Crystal  Space group  Case  Theory  D(E) averaged from about 0.4 eV below to about 0.4 eV above EF [states/eV per atom]
BaAuO2  P63/mmc, hexagonal  sulfur dopant on an oxygen site (S_{O}), on 1 of 16 sublattice sites  r²SCAN  1.117
Ca5ZnPb3  P63/mcm  -  HSE03  0.506